Simulation summary

Task: estimate the PBEsol + Kubo-Greenwood result for Ni randomly substituted for Ru in Ru (P63/mmc, #194) (concentration of 3.1 per 100 host sites, no thermal vibrations, isotropic average).
Answer: residual resistivity ρ0 7.6 uOhm cm and residual resistivity per unit defect concentration 2.4 μΩ cm per % of sites

Q: What does LDA + Kubo-Greenwood on PBEsol geometries give for Ar randomly substituted for W in W (Im-3m, #229) (concentration of 6.0 per 100 host sites, no thermal vibrations, isotropic average) (remark: spin-orbit coupling, which is left out, would probably raise it)?
A: The residual resistivity ρ0 is 67.4 uOhm cm and the residual resistivity per unit defect concentration is 11 μΩ cm per % of sites.

Task: estimate the LDA + Kubo-Greenwood on PBEsol geometries result for Ta randomly substituted for Ti in TiSi2 (Fddd, #70) (19% of Ti sites, equivalent to 6.2 per 100 total lattice sites, no thermal vibrations, isotropic average) (remark: the extrapolation to zero broadening is over 20% unsure; may be somewhat high, as the method gives the perfect crystal a resistivity too).
Answer: residual resistivity ρ0 7.7 uOhm cm and residual resistivity per unit defect concentration 1.2 μΩ cm per % of sites

Q: What does r2SCAN + Kubo-Greenwood on PBEsol geometries give for randomly placed Ni atoms on Ta sites in Ta (Im-3m) (12.0 per 100 lattice sites, atoms at rest, averaged over directions)?
A: The residual resistivity ρ0 is 52.5 uOhm cm and the residual resistivity per unit defect concentration is 4.4 μΩ cm per % of sites.